First-principles data

CrLiK$_2$Cl$_6$ (P-3m1)
functional: r²SCAN+U+rVV10
largest sphere-integrated spin magnetic moment: 2.73 Bohr magnetons

La$_6$TeO$_{12}$ (R-3)
functional: r2SCAN
La 5d PDOS per atom integrated over occupied states: 1.1
band center ε_5d − E$_{VBM}$ of occupied La states: -1.78 eV
La 4f PDOS per atom integrated over occupied states: 0.2
band center ε_4f − E$_{VBM}$ of occupied La states: -0.85 eV
Te 5s PDOS per atom integrated over occupied states: 0.8
band center ε_5s − E$_{VBM}$ of occupied Te states: -8.68 eV

IrLaCa$_2$Sr (P4/mmm)
functional: r2SCAN
atomic volume: 37.0 Å³/atom

Bi$_2$Gd$_3$O$_8$ (Cm)
functional: r2SCAN
density ρ: 8.34 g/cm^3

SmBS3 (Pna21)
functional: r2SCAN
conduction-band effective mass: 2.50 m0

Ga$_3$Zn$_3$CuPd$_2$ (P-62m)
functional: r2SCAN
Ga 4s PDOS per atom integrated over occupied states: 1.3
occupied Ga 4s band centre relative to E$_F$: -6.81 eV
Ga 4p PDOS per atom integrated over occupied states: 2.7
occupied Ga 4p band centre relative to E$_F$: -4.04 eV

Th4CmO10 (I4/mmm)
functional: r2SCAN
m$_e$* in the ab plane: 3.0 m0

Pt$_3$PdCa$_2$ (R-3m)
functional: r2SCAN
atomic volume: 18.7 Å³/atom

C$_{11}$H$_9$F$_2$NO$_3$ (P2$_1$)
functional: r²SCAN+rVV10
electron DOS effective mass: 11 m0
conduction band effective density of states N$_c$ at 300 K: 8.6e+20 cm^-3
splitting between the lowest and second-lowest conduction bands: 0.00 eV
effective hole mass: 24 m0
hole DOS mass m$_{dh}$: 18 m0
effective density of states in the valence band at 300 K: 2e+21 cm^-3

Sr2Cu6Ge2P3 (I4/mmm)
functional: r2SCAN
principal component of the electric field gradient at the strontium site: 1.00 ×10²¹ V/m²
asymmetry parameter of the electric field gradient at Sr: 0.00
abs(C$_Q$) for Sr: 7.36 MHz
highest NQR transition frequency for Sr: 1.23 MHz
principal component of the electric field gradient at the germanium site: 11.1 ×10²¹ V/m²
asymmetry parameter of the electric field gradient at Ge: 0.00

Sr2FeSnO6 (Fm-3m)
functional: r²SCAN+U
unscreened plasma frequency: 2.00 eV
square root of the mean-square Fermi velocity: 3.50 ×10⁵ m/s
ρλ: 48.6 ×10⁻¹⁶ Ω m²
transport spin polarisation: 100 %

InPdY (Pnma)
functional: r2SCAN
In 5p PDOS per atom integrated over occupied states: 2.3
occupied In 5p band centre relative to E$_F$: -2.58 eV

K3NaTh2O6 (C2/c)
functional: r2SCAN
minimum thorium–oxygen bond distance d$_{min}$: 2.34 Å
minimum sodium–oxygen bond distance d$_{min}$: 2.60 Å
minimum potassium–oxygen bond distance d$_{min}$: 2.68 Å

AlIr$_4$Sc$_3$ (Pmmm)
functional: r2SCAN
atomic volume: 15.8 Å³/atom

Na$_3$TiCl$_6$ (sodium hexachlorotitanate(III)) (P2$_1$/c)
functional: HSE06
computed energy gap: 2.74 eV

Cr$_2$CaF$_{12}$ (P-1)
functional: r²SCAN+U+rVV10
effective mass of holes at 20° to the bc-plane normal: 13 m0
effective hole mass 21° away from the [1−1−1] direction: 34 m0

TaNbMo (I4mm)
functional: r2SCAN
volume-specific absorption cross-section σ$_{abs}$/V of a small sphere in H₂O (400–700 nm): 11 μm²/μm³
volume-specific absorption cross-section σ$_{abs}$/V of a small sphere in H₂O (700–1350 nm): 4.3 μm²/μm³

Al$_3$Au$_2$PtZr$_3$ (P-62m)
functional: r2SCAN
Zr 4d PDOS per atom integrated over occupied states: 3.0
occupied Zr 4d band centre relative to E$_F$: -2.30 eV
Pt 5d PDOS per atom integrated over occupied states: 8.9
occupied Pt 5d band centre relative to E$_F$: -4.55 eV
Au 5d PDOS per atom integrated over occupied states: 9.4
occupied Au 5d band centre relative to E$_F$: -5.70 eV

Ag$_2$Fe$_2$Y$_5$ (Cmce)
functional: r2SCAN
atomic volume: 24.4 Å³/atom

Mn$_2$ScB$_2$ (I4/mmm)
functional: r2SCAN
bulk modulus B$_0$: 144 GPa

InZnNaCl$_6$ (P-31c)
functional: r²SCAN+rVV10
average Na Bader charge: 0.89 e
average Zn Bader charge: 1.24 e
average In Bader charge: 1.76 e
average Cl Bader charge: -0.65 e

Pt$_2$ZrMgSb$_2$ (I-42d)
functional: r2SCAN
splitting of the top two valence bands: 0.15 eV

Sn$_2$Hf (Cmcm)
functional: r2SCAN
unscreened plasma frequency: 3.50 eV
square root of the mean-square Fermi velocity: 5.90 ×10⁵ m/s
ρλ: 25.7 ×10⁻¹⁶ Ω m²
minimum plasma energy ħω_p: 2.28 eV
ħω_p (max): 4.06 eV
resistivity scaling figure of merit ρλ for the best axis: 19.8 ×10⁻¹⁶ Ω m²

Cr3TeI7 (P3m1)
functional: r²SCAN+U+rVV10
hole effective mass in the ab plane: 2.2 m0
m$_h$* (∥ c): 0.64 m0